First-principles data

With ωB97M-V//ωB97X-D3(BJ), we obtain for the gas-phase dissociation Si(OH)3(OMe)⁺ → Si(OH)2(OMe) + OH⁺ (remark: not checked against measurements) a dissociation energy at 0 K of 8.98 eV. Calculations on F⁻-induced Si–Si bond scission in the silicon model cluster SiH$_{2}$(OH)–SiH$_{3}$ in water (explicit solvation by 3 further H2O, 1 mol dm⁻³ etchant, by an associative mechanism) with PBE0-D3(BJ)/SMD//B3LYP-D4 (remark: this method missed its lab check) yield a Gibbs energy of the reactant complex relative to the separated reactants (25 °C) of 18.4 kJ/mol, a Gibbs energy of the first transition state relative to the separated reactants (Si-F forms, 25 °C) of 51.1 kJ/mol, a Gibbs energy of the first intermediate relative to the separated reactants (adduct, 25 °C) of 35.2 kJ/mol, a Gibbs energy of the second transition state relative to the separated reactants (Si-Si breaks, 25 °C) of 52.6 kJ/mol, a Gibbs energy of the second intermediate relative to the separated reactants (with the bond broken and a new group on the center, 25 °C) of 47.3 kJ/mol and a Gibbs energy of the product complex relative to the separated reactants (25 °C) of -52.2 kJ/mol.